Sc3RuGa2AlGe2 [Amm2] / DFT (r2SCAN) / shear modulus μ: 72.8 GPa / modulus of elasticity: 179 GPa / Poisson ratio (ν): 0.23 / crystallographic density D_x: 5.82 g/cm^3 / bulk modulus under hydrostatic loading: 109 GPa / universal anisotropy index (5G_V/G_R + K_V/K_R − 6): 0.18
Eu2FeSbO6 [C2/m], 121Sb Mössbauer spectrum / DFT (r2SCAN) / Sb Mössbauer isomer shift with respect to InSb: 8.10 mm/s / e²qQ for Sb: -0.98 mm/s / EFG tensor eigenvalue V_zz for Sb: 2.24 ×10²¹ V/m² / EFG asymmetry parameter η at the Sb site: 0.79
BaAg2MgV2O8 [P-3] / r2SCAN shifted to the HSE06 gap / refractive index for 589 nm light polarised normal to the c axis: 2.11 / refractive index along the c axis at 589 nm: 2.16
monoclinic YZn₁₁Ga [No. 12] / DFT (r2SCAN) / spectral extent of optical hyperbolicity: 0.00 eV / avg. Im ε_inter for λ from 800 to 2500 nm: 42
monoclinic La₄CoAu₂ [No. 12] / DFT (r2SCAN) / computed bandgap: 0.00 eV
cubic Li₂PtIn [No. 216] / DFT (r2SCAN) / average Bader volume of Li: 3.5 Å^3 / average Bader volume of Pt: 33.1 Å^3 / average Bader volume of In: 23.1 Å^3
orthorhombic Pd₅CuAl₆ [No. 65] / DFT (r2SCAN) / ρ × λ (worst axis): 12.0 ×10⁻¹⁶ Ω m²
monoclinic Y₅Pt₂O₁₂ [No. 12] / DFT (r2SCAN) / elastic constant C11: 294 GPa / elastic constant C12: 97.0 GPa / elastic constant C13: 110 GPa / elastic constant C22: 302 GPa / elastic constant C23: 101 GPa / elastic constant C33: 244 GPa